First-principles data

Q: What does LC-ωPBE-D3(BJ)/SMD//B3LYP-D4 with no outer waters and a literature proton hydration energy give for the ligand exchange [MoO3(OH)]⁻ + H⁺ + Cl⁻ → [MoO3Cl]⁻ + H2O in water (remark: not checked against measurements, and ωB97M-V/SMD's mean absolute error on binding constants is 8.1 log units)?
A: The log10 equilibrium constant (25 °C) is 7.9.

Q: What does ωB97M-V/SMD//B3LYP-D4 with 12 explicit outer waters give for the ligand-exchange equilibrium [Sn(OH)4(H2O)2] + H4SiO4 ⇌ [Sn(H3SiO4)(OH)3(H2O)2] + H2O in water (ligand, in any protonation state: silicate) (remark: not checked against measurements, and ωB97M-V/SMD's mean absolute error on binding constants is 1.8 log units)?
A: The log10 equilibrium constant (25 °C) is 0.7 and the standard free energy of reaction (ΔG°_r, 25 °C) is -4.1 kJ mol⁻¹.

Task: estimate the r2SCAN-D4/SMD//B3LYP-D4 with 12 explicit outer waters result for the formation of [Ti(C2H3O3)(OH)3(H2O)] from [Ti(OH)4(H2O)2] and C2H4O3 in aqueous solution with release of 2 H2O (ligand, in any protonation state: glycolate) (remark: not checked against measurements, and ωB97M-V/SMD's mean absolute error on binding constants is 1.8 log units).
Answer: log10 equilibrium constant (25 °C) 11.2

Task: estimate the ωB97M-V/SMD//B3LYP-D4 with 12 explicit outer waters result for the aqueous equilibrium [WO(O2)2(OH)(H2O)]⁻ + H2O2 ⇌ [WO(HO2)(O2)2(H2O)]⁻ + H2O (ligand, in any protonation state: peroxide) (remark: not checked against measurements, and ωB97M-V/SMD's mean absolute error on binding constants is 1.8 log units).
Answer: log10 equilibrium constant (25 °C) -1.9 and standard free energy of reaction (ΔG°_r, 25 °C) 10.7 kJ mol⁻¹

Q: What does ωB97M-V/SMD//B3LYP-D4 with 12 explicit outer waters plus a DLPNO-CCSD(T) correction found without them give for the conversion of [SiO2(OH)2]²⁻ and C4H6O6 to [Si(C4H3O6)(OH)3]²⁻ and H2O in the aqueous phase (ligand, in any protonation state: L-tartrate) (remark: not checked against measurements, and ωB97M-V/SMD's mean absolute error on binding constants is 1.8 log units)?
A: The log10 equilibrium constant (25 °C) is 18.5.

Q: What does r2SCAN-D4/SMD//B3LYP-D4 with 12 explicit outer waters give for the aqueous equilibrium [GeCl(OH)3] + Cl⁻ + H⁺ ⇌ [GeCl2(OH)2(H2O)] (remark: not checked against measurements, and ωB97M-V/SMD's mean absolute error on binding constants is 1.8 log units)?
A: The log10 equilibrium constant (25 °C) is -4.5.

Q: What does LC-ωPBE-D3(BJ)/SMD//B3LYP-D4 with no outer waters give for the formation of [WO(C2H2O3)(OH)2(H2O)] from [WO2(OH)2(H2O)2] and C2H4O3 in aqueous solution with release of 2 H2O (ligand, in any protonation state: glycolate) (remark: not checked against measurements, and ωB97M-V/SMD's mean absolute error on binding constants is 8.1 log units)?
A: The log10 equilibrium constant (25 °C) is 5.4.

Q: What does DLPNO-CCSD(T)/CBS//B3LYP-D4 plus ωB97M-V/SMD solvation with no outer waters give for the conversion of [MoO4]²⁻ and C2H2O4 to [MoO3(C2O4)]²⁻ and H2O in the aqueous phase (ligand, in any protonation state: oxalate) (remark: not checked against measurements, and ωB97M-V/SMD's mean absolute error on binding constants is 8.1 log units)?
A: The log10 equilibrium constant (25 °C) is 14.9.

Task: estimate the r2SCAN-D4/SMD//B3LYP-D4 with no outer waters result for the aqueous equilibrium [Ge(OH)4] + H4SiO4 ⇌ [Ge(H3SiO4)(OH)3] + H2O (ligand, in any protonation state: silicate) (remark: not checked against measurements, and ωB97M-V/SMD's mean absolute error on binding constants is 8.1 log units).
Answer: log10 equilibrium constant (25 °C) -0.8

Q: What does ωB97M-V/SMD//B3LYP-D4 with no outer waters give for ligand exchange between [AsO2(OH)2]⁻ and H4SiO4 yielding [AsO2(H3SiO4)(OH)]⁻ and H2O in aqueous solution (ligand, in any protonation state: silicate) (remark: not checked against measurements, and ωB97M-V/SMD's mean absolute error on binding constants is 8.1 log units)?
A: The log10 equilibrium constant (25 °C) is -0.4 and the standard free energy of reaction (ΔG°_r, 25 °C) is 2.5 kJ mol⁻¹.

Task: estimate the ωB97M-V/C-PCM//B3LYP-D4 with no outer waters result for the aqueous equilibrium [MoO4]²⁻ + H3PO4 ⇌ [MoO2(PO4)(OH)(H2O)]²⁻ (ligand, in any protonation state: phosphate) (remark: not checked against measurements, and ωB97M-V/SMD's mean absolute error on binding constants is 8.1 log units).
Answer: log10 equilibrium constant (25 °C) 10.5

Q: What does ωB97M-V/SMD//B3LYP-D4 with 12 explicit outer waters give for ligand exchange between [Sb(OH)4]⁻ and C3H4O4 yielding [Sb(C3H2O4)(OH)2(H2O)]⁻ and H2O in aqueous solution (ligand, in any protonation state: malonate) (remark: not checked against measurements, and ωB97M-V/SMD's mean absolute error on binding constants is 1.8 log units)?
A: The log10 equilibrium constant (25 °C) is 9.6 and the standard free energy of reaction (ΔG°_r, 25 °C) is -55.1 kJ mol⁻¹.

Task: estimate the PBE0-D3(BJ)/SMD//B3LYP-D4 with 12 explicit outer waters result for the aqueous equilibrium [TaO(OH)3(H2O)2] + NCS⁻ + H⁺ ⇌ [Ta(NCS)(OH)4(H2O)] + H2O (ligand, in any protonation state: thiocyanate) (remark: not checked against measurements, and ωB97M-V/SMD's mean absolute error on binding constants is 1.8 log units).
Answer: log10 equilibrium constant (25 °C) 6.5

Task: estimate the LC-ωPBE-D3(BJ)/SMD//B3LYP-D4 with no outer waters result for the complexation reaction [Zr(O2)(OH)2(H2O)2] + H2O2 → [Zr(O2)2(H2O)4] in water (ligand, in any protonation state: peroxide) (remark: not checked against measurements, and ωB97M-V/SMD's mean absolute error on binding constants is 8.1 log units).
Answer: log10 equilibrium constant (25 °C) -0.1

Task: estimate the ωB97M-V/C-PCM//B3LYP-D4 with no outer waters result for the ligand-exchange equilibrium [B(OH)3] + H2O2 ⇌ [B(HO2)(OH)2] + H2O in water (ligand, in any protonation state: peroxide) (remark: not checked against measurements, and ωB97M-V/SMD's mean absolute error on binding constants is 8.1 log units).
Answer: log10 equilibrium constant (25 °C) -2.3

Task: estimate the PBE0-D3(BJ)/SMD//B3LYP-D4 with no outer waters result for the aqueous equilibrium [TaO(OH)3(H2O)2] + C6H6O2 ⇌ [Ta(C6H4O2)(OH)3(H2O)] + 2 H2O (ligand, in any protonation state: catecholate) (remark: not checked against measurements, and ωB97M-V/SMD's mean absolute error on binding constants is 8.1 log units).
Answer: log10 equilibrium constant (25 °C) 9.0

Task: estimate the ωB97M-V/C-PCM//B3LYP-D4 with no outer waters result for the formation of [WO(C6H4O2)(C6H5O2)(OH)] from [WO(C6H4O2)(OH)2(H2O)] and C6H6O2 in aqueous solution with release of 2 H2O (ligand, in any protonation state: catecholate) (remark: not checked against measurements, and ωB97M-V/SMD's mean absolute error on binding constants is 8.1 log units).
Answer: log10 equilibrium constant (25 °C) 0.3

Task: estimate the ωB97M-V/SMD//B3LYP-D4 with 12 explicit outer waters plus a DLPNO-CCSD(T) correction found without them result for [VO2(H2O)4]⁺(aq) + C3H4O4(aq) ⇌ [VO2(C3H4O4)(H2O)3]⁺(aq) + H2O (ligand, in any protonation state: malonate) (remark: not checked against measurements, and ωB97M-V/SMD's mean absolute error on binding constants is 1.8 log units).
Answer: log10 equilibrium constant (25 °C) -4.0

Q: What does ωB97M-V/SMD//B3LYP-D4 with no outer waters and a literature proton hydration energy give for the ligand exchange [CrO3(OH)]⁻ + H⁺ + Cl⁻ → [CrO3Cl]⁻ + H2O in water (remark: not checked against measurements, and ωB97M-V/SMD's mean absolute error on binding constants is 8.1 log units)?
A: The log10 equilibrium constant (25 °C) is 6.8 and the standard free energy of reaction (ΔG°_r, 25 °C) is -39.0 kJ mol⁻¹.

Task: estimate the ωB97M-V/SMD//B3LYP-D4 with 12 explicit outer waters plus a DLPNO-CCSD(T) correction found without them result for the ligand-exchange equilibrium [NbO(OH)3(H2O)2] + HF ⇌ [NbOF(OH)2(H2O)2] + H2O in water (remark: not checked against measurements, and ωB97M-V/SMD's mean absolute error on binding constants is 1.8 log units).
Answer: log10 equilibrium constant (25 °C) 6.8

Q: What does LC-ωPBE-D3(BJ)/SMD//B3LYP-D4 with no outer waters give for the ligand-exchange equilibrium [Zr(OH)4(H2O)2] + CH2O2 ⇌ [Zr(CHO2)(OH)3(H2O)2] + H2O in water (ligand, in any protonation state: formate) (remark: not checked against measurements, and ωB97M-V/SMD's mean absolute error on binding constants is 8.1 log units)?
A: The log10 equilibrium constant (25 °C) is 6.3.

Task: estimate the r2SCAN-D4/SMD//B3LYP-D4 with 12 explicit outer waters result for the aqueous equilibrium [Sn(OH)4(H2O)2] + C2H8O7P2 ⇌ [Sn(C2H6O7P2)(OH)2(H2O)2] + 2 H2O (ligand, in any protonation state: 1-hydroxyethane-1,1-diphosphonate) (remark: not checked against measurements, and ωB97M-V/SMD's mean absolute error on binding constants is 1.8 log units).
Answer: log10 equilibrium constant (25 °C) 3.9

Task: estimate the ωB97M-V/SMD//B3LYP-D4 with 12 explicit outer waters plus a DLPNO-CCSD(T) correction found without them result for the aqueous equilibrium [SiF3(OH)3]²⁻ + HF ⇌ [SiF4(OH)2]²⁻ + H2O (remark: not checked against measurements, and ωB97M-V/SMD's mean absolute error on binding constants is 1.8 log units).
Answer: log10 equilibrium constant (25 °C) 6.6

Task: estimate the PBE0-D3(BJ)/SMD//B3LYP-D4 with no outer waters result for the ligand-exchange equilibrium [Zr(C3H2O4)(OH)2(H2O)3] + C3H4O4 ⇌ [Zr(C3H2O4)2(H2O)4] + H2O in water (ligand, in any protonation state: malonate) (remark: not checked against measurements, and ωB97M-V/SMD's mean absolute error on binding constants is 8.1 log units).
Answer: log10 equilibrium constant (25 °C) 4.6